Simulation summary

α-AlF₃(011̄2) with a single AlF₃ ad-unit, added Al atom (originally bonded to 5 F) carrying 1 CH3CN, periodic surface cell, 1.92 nm² in area by r²SCAN+rVV10 (remark: a state may be metastable) -> Bader charge of the Al atom 2.62 e, total Bader charge of the ligands 0.05 e, outward displacement of the Al atom 0.57 Å, length of the Al atom's shortest bond to the surface 1.71 Å, number of the Al atom's remaining bonds to the surface 2